PBEsol ΔSCF on r2SCAN+rVV10 geometries gives a surface Ru atom (bonded to 6 Al and 4 Ru, and to 2 C of the adsorbate; 0.2 Å above the adsorbate-free surface's top heavy atom; one of 2 alike) beside intact adsorbed hexafluorobutadiene on bare RuAl(110) surface (coverage 1.00 per nm²) (remark: its lab check passed, but had no case like this; at best metastable, as a reacted form is lower) a Ru 3d5/2 chemical shift referenced to the substrate's own Ru 3d5/2 line of 0.40 eV.